PBE0-D4//rev-vdW-DF2 predicts that the sublimation Os2(C5H4Me)2(CO)4(s) → Os2(C5H4Me)2(CO)4(g) (molecular crystal, space group P21/c, Z = 2 in the primitive cell, hypothetical structure based on the Ru analogue) (remark: the same calculation in rev-vdW-DF2 missed its lab check on differences between like compounds) has a static-lattice sublimation energy of 137.0 kJ/mol, a subl. enthalpy (298 K) of 132.1 kJ/mol and a D4 term of the sublimation energy excluding zero-point and thermal effects of 122.4 kJ/mol.
DFT-r2SCAN gives a Ga atom (bonded to 4 O; 3.98 Å from the defect) (the lower in coupling of 2 such) at an O vacancy (charge 0; the missing O was bonded to 1 In and 2 Ga; nearest metals Ga at 1.5 Å, Ga at 1.7 Å, In at 2.3 Å, In at 3.5 Å and In at 3.6 Å) in amorphous In-Ga oxide (In:Ga = 1:1) (remark: such values missed their lab check; a learned potential made the glass) a ⁷¹Ga quadrupolar coupling constant C_Q of -24.9 MHz and a quadrupolar asymmetry of 0.49.